DFT results

compound & symmetry & case & functional & remark & result \\
\hline
hexagonal HfTi$_3$ & P6$_3$/mmc & - & PBEsol & - & density of states within about 0.2 eV of the Fermi level 1.147 states/eV per atom \\
Cu2InAlO4 & P-3m1 & neutral O vacancy (next to 3 Al and 1 Cu), 32-atom cell & HSE06+D3(BJ) & - & calculated widest gap near the Fermi level 1.464 eV; calculated gap between filled and empty levels 1.464 eV \\
tetragonal Si$_8$C$_5$Ge$_3$ & P$\bar{4}$ & As substitutional on Ge (site 1 of 2), 1 out of 6 & r²SCAN & doubtful: it includes the strain energy of another functional's geometry & substitution energy -0.09 eV \\
In2PAs & Pm & - & RPBE & - & hole mass (harmonic mean over directions) 0.080 m_e \\